First-principles data

## Pd3Au12In (P4/mmm, no. 123), v_Pd^× (site 2 of 2), 32-atom cell, μi = μi(pure element)
SevenNet-0 (machine-learned potential) results
energy of formation: 0.51 eV

## iron(II) tantalate (C2/m, no. 12)
PBEsol+DMFT results
maximum PM-phase persistent d-shell moment: 3.850 μB
largest equal-time local magnetic moment of any d shell: 3.873 μB

## Li8NbO6 (R-3), S substituting for O, 16.7% S
PBEsol+DMFT results
maximum PM-phase persistent d-shell moment: 0.896 μB
largest equal-time local magnetic moment of any d shell: 1.511 μB

## pyrite-type PbO2 (Pa-3), Mg substituting for Pb, 12.5% Mg
HSE06 hybrid DFT results
remark: doubtful: the moment doesn't fit the electron count, so bands are partly filled on this k-mesh
theoretical E_LUMO − E_HOMO: 0.000 eV
total spin moment per cell: 2.25 μB
maximum local spin moment: 0.319 μB

## Ti5Sn3 (P63/mcm, no. 193), Hf_Ti (15-fold site), 1 of 20 replaced
r2SCAN meta-GGA results
lattice parameter along the a axis: 8.042 angstrom
c-axis length: 5.432 angstrom
average distance from the dopant site to its 15 nearest neighbors: 3.233 angstrom
ΔV_atom/V_atom: 0.599 %

## Hf7Nb12Mo2W7C21 (P1, no. 1), dopants close together
rev-vdW-DF2 results
remark: doubtful: it includes the strain energy of another functional's geometry
energy of the pair relative to the two isolated defects: 0.008 eV

## potassium hexachloromanganate(IV) (Fm-3m, no. 225)
HSE06 hybrid DFT results
enthalpy of formation: -1.50 eV per atom

## Y5RuAg4 (P4/mmm, no. 123), (101)-oriented surface, 10.3 Å thick film
HSE12s results
mean density of states in a window of roughly ±0.2 eV centred on EF: 0.591 states/eV per atom

## zirconia (P42/nmc, no. 137), Re_Zr, 1 of 16 replaced
HSE06 hybrid DFT results
lattice parameter along the a axis: 3.582 angstrom
c-axis length: 5.160 angstrom
average distance from the dopant site to its 4 nearest neighbors: 1.990 angstrom
ΔV_atom/V_atom: -1.155 %

## MoW6Al (C2/m, no. 12)
HSE06 hybrid DFT results
mean density of states in a window of roughly ±0.4 eV centred on EF: 0.409 states/eV per atom

## Mg2Nb2O7 (P-1, no. 2), v_O^× (site 5 of 7), 44-atom cell, μi = μi(pure element)
SevenNet-0 (machine-learned potential) results
energy of formation: 5.49 eV

## lapieite (CuNiSbS3), (010)-oriented surface, 11.1 Å thick film
r²SCAN+rVV10 results
VBM depth below vacuum: 5.33 eV

## La2C2N4O (C2/c, no. 15)
DD-PBE0 results
theoretical width of the largest electronic gap close to EF: 5.149 eV
theoretical E_LUMO − E_HOMO: 5.149 eV

## SrIn2I4 (C2/m, no. 12), (100)-oriented surface, 18.2 Å thick film
mBEEF results
VBM depth below vacuum: 6.08 eV

## MgPSe3 (R-3, no. 148), sheet, 3L
r²SCAN+D3(BJ) results
hole effective mass (harmonic mean over directions): 0.569 m₀

## CaAu2Si2 (I4/mmm, no. 139)
r²SCAN+SOC results
mean density of states in a window of roughly ±0.2 eV centred on EF: 0.261 states/eV per atom

## Ta7BiGa4C4 (P-3m1, no. 164), widely separated impurity pair
r2SCAN meta-GGA results
remark: doubtful
energy of the pair relative to the two isolated defects: -0.264 eV

## BaAgZn2 (R3m, no. 160), (11-20)-oriented surface, 9.0 Å thick film
r2SCAN meta-GGA results
average nearest-neighbor distance ⟨dNN⟩: 2.797 angstrom
slab thickness between the outermost nuclei: 7.217 angstrom
minimum nearest-neighbour distance: 2.575 angstrom

## Ga3PAs2 (Cmc21, no. 36), (010)-oriented surface, 10.2 Å thick film
HSE06 hybrid DFT results
average nearest-neighbor distance ⟨dNN⟩: 2.385 angstrom
slab thickness between the outermost nuclei: 8.486 angstrom
minimum nearest-neighbour distance: 2.354 angstrom

## Ca2YZn3, (110) film, thickness ≈ 8 Å, Ba substituted for the outermost Ca
HSE06 hybrid DFT results
work function Φ: 2.70 eV

## RbMoTeO6 (P312), (11-20) surface, 5.3 Å film
TM results
remark: doubtful: the cell's symmetry or starting geometry may have kept it from a lower structure
theoretical band gap Eg: 0.00 eV

## CoPtNi2Si5 (P3m1, no. 156), As_Si (site 5 of 5), 1 of 20 replaced
OFR2 results
mean density of states in a window of roughly ±0.4 eV centred on EF: 0.388 states/eV per atom

## HfSn2S6 (C2/m, no. 12)
r²SCAN0 results
theoretical band gap Eg: 2.47 eV

## Tl2ZnSnS4 (C2)
PET-OMat-S (machine-learned potential) results
volume per atom: 28.1 Å3/atom